Calculated properties

compound; symmetry; case; method; remark; result
W (tungsten); Im-3m; interstitial nitrogen at a coherent (112) twin boundary; r2SCAN; "not checked against measurements; may not be converged with the cell's size"; E_seg at the most favorable fault site, negative for attraction to the fault -1.751 eV
A15 triniobium aluminide; Pm-3n; r²SCAN geometry; LAK + Boltzmann transport with a constant relaxation time; "the same calculation in r2SCAN missed its lab check on Hall coefficients for a constant mean free path; the lattice has imaginary phonons at 295 K in one or more functionals"; ordinary low-field Hall coefficient RH at 295 K (negative for electrons) -0.536 ×10⁻¹⁰ m³/C
reaction MoO2Cl2* + Si* → MoO2Cl* + SiCl* on the Mo(321) surface; -; -; rev-vdW-DF2; -; "Mo–Cl distance in the transition state, breaking bond 4.10 Å; chlorine-silicon distance in the activated complex (bond being formed) 2.17 Å; imaginary frequency of the transition state (magnitude, rigid slab) 42 1/cm; q_Bader(ads) at the TS -2.38 e; ZPE(TS) − ZPE(reactant state) -0.02 eV"
bare Rh(111); -; "reaction TiCl3* → TiCl2* + Cl* (further dissociation; following TiCl4 → TiCl3* + Cl*; the grafted Ti is bonded to three Rh of the surface), 0.99 nm² cell"; transition-state theory on r2SCAN+rVV10; "not checked against measurements; r2SCAN+rVV10's magnetism here may be an artefact"; "log10 of the rate coefficient for crossing the barrier, in s⁻¹, at 100 °C 11.0; log10 of the rate coefficient for crossing the barrier, in s⁻¹, at 200 °C 11.3; log10 of the rate coefficient for crossing the barrier, in s⁻¹, at 300 °C 11.4; log10 of the rate coefficient for crossing the barrier, in s⁻¹, at 400 °C 11.5"